First-principles data

At the PBEsol level, the (010) surface of Sc2GaAlN4 in C2/m (6.1 Å film) shows an ionization energy of 4.0 eV.
According to HSE06, the (010) surface of CsRb2LaF6 in C2/m (14.0 Å film) has an ionization energy of 8.2 eV.
According to EV93, a sheet of HfPt2Se3Te3 in Cm (1 layer) (remark: doubtful) has an ionization energy of 4.2 eV.
At the HISS level, a (010)-oriented surface of Ge3Sn2Te5 in Cm (8.5-Å-thick slab) shows an ionization energy of 4.9 eV.
According to vdW-DF-C09, a (100)-oriented surface of tritin tetroxide in Pbam (10.9-Å-thick slab) has an ionization energy of 5.4 eV.
At the HSE06 level, a (110)-oriented surface of Ga2PSb in I-42d (16.3-Å-thick slab) shows an ionization energy of 5.3 eV.
At the r2SCAN level, a (010)-oriented surface of monoclinic Cu2S3Si (11.0-Å-thick slab) shows an ionization energy of 5.4 eV.
According to SOGGA, a (010)-oriented surface of Al5AsPSb3 in Imm2 (4.2-Å-thick slab) has an ionization energy of 4.9 eV.
At the HSE06 level, a (001)-oriented surface of scandium sesquisulfide in Fddd (5.5-Å-thick slab) shows an ionization energy of 6.0 eV.
At the r2SCAN+SOC level, the (010) surface of CuBSSe in Cc (14.4 Å film) shows an ionization energy of 5.3 eV.
At the HSE06 level, a (010)-oriented surface of Bi2S2Se in Immm (5.5-Å-thick slab) shows an ionization energy of 5.8 eV.
At the HSE06 level, the (010) surface of CdGePAs in Cc (8.2 Å film) shows an ionization energy of 5.6 eV.